1. metal–ferroelectric–metal stack (P4mm PbTiO3 (001) film, IrO2 (110) electrodes with O termination, short-circuited), 11 cation planes thick, ending in TiO2, rutile IrO2 strained to fit the film, abrupt single-domain model, planes counted from the interface that the polarization points away from: r2SCAN+rVV10 (remark: not checked against measurements; an electrode reconstructed) Bader charge averaged over the cations in cation plane 7 2.29 e, Bader charge averaged over the cations in cation plane 8 1.43 e, Bader charge averaged over the cations in cation plane 9 2.28 e, Bader charge averaged over the cations in cation plane 10 1.35 e, Bader charge averaged over the cations in cation plane 11 2.21 e
2. ferroelectric o-phase (Pca21) Hf0.5Zr0.5O2 (001) layer between two grounded W (110) contacts, 8 cation planes thick, ordered alloy, bcc W strained to fit the film, abrupt single-domain model, polarization counted from cubic fluorite, with Sr in place of all the outermost cations and 1 O removed for each outermost cation at its top interface, polarized away from the top interface, planes counted from the interface that the polarization points away from: r2SCAN+rVV10 (remark: not checked against measurements) Bader charge averaged over the cations in cation plane 7 2.66 e, Bader charge averaged over the cations in cation plane 8 2.27 e
3. a shorted capacitor of tetragonal (P4mm) KNbO3 (001) between Au(001) electrodes, 16 cation planes thick, ending in NbO2 below and KO above, fcc Au strained to fit the film, abrupt single-domain model, polarized toward the top interface, reached by spontaneous reversal from the opposite polarity, planes counted from the interface that the polarization points away from: r2SCAN+rVV10 (remark: not checked against measurements) Bader charge averaged over the cations in cation plane 7 2.84 e, Bader charge averaged over the cations in cation plane 8 0.84 e, Bader charge averaged over the cations in cation plane 9 2.84 e, Bader charge averaged over the cations in cation plane 10 0.84 e, Bader charge averaged over the cations in cation plane 11 2.84 e, Bader charge averaged over the cations in cation plane 12 0.84 e
4. a shorted capacitor of wurtzite Al0.67Sc0.33N (0001) between Pt(111) electrodes, 8 cation planes thick, ordered alloy with zigzag chains of the rarer cation, fcc Pt strained to fit the film, single domain, with 1/3 F added for each outermost cation at its top interface, polarized away from the top interface, planes counted from the interface that the polarization points away from: r2SCAN+rVV10 (remark: not checked against measurements; an interface reacted) Bader charge averaged over the cations in cation plane 7 2.23 e, Bader charge averaged over the cations in cation plane 8 2.18 e
5. capacitor at V = 0 (film: wurtzite Zn0.67Mg0.33O (0001), both electrodes: TaC (111) with C termination), single-domain ordered alloy film of 8 cation planes, less abundant cation in zigzag chains, atomically sharp contacts to rock-salt TaC strained to the film, first plane at the interface P points away from: r2SCAN+rVV10 (remark: not checked against measurements) Bader charge averaged over the cations in cation plane 7 1.41 e, Bader charge averaged over the cations in cation plane 8 1.36 e
6. Al(111)/w-Al0.67Sc0.33N(0001)/Al(111) capacitor in short circuit, 8 cation planes thick, ordered alloy with zigzag chains of the rarer cation, fcc Al strained to fit the film, abrupt single-domain model, polarized from bottom to top, with one N vacancy in the layer of cation plane 3 from the bottom, one per 55 Å², neutral cell, planes counted from the interface that the polarization points away from: r2SCAN+rVV10 (remark: not checked against measurements; an electrode reconstructed) Bader charge averaged over the cations in cation plane 7 2.23 e, Bader charge averaged over the cations in cation plane 8 2.04 e
7. ferroelectric o-phase (Pca21) Hf0.5Zr0.5O2 (001) layer between two grounded Mo (110) contacts, 8 cation planes thick, ordered alloy, bcc Mo strained to fit the film, abrupt single-domain model, polarization counted from cubic fluorite, with W in place of the metal of the electrode's first plane at its top interface, polarized toward the top interface, planes counted from the interface that the polarization points away from: r2SCAN+rVV10 (remark: not checked against measurements) Bader charge averaged over the cations in cation plane 7 2.66 e, Bader charge averaged over the cations in cation plane 8 2.30 e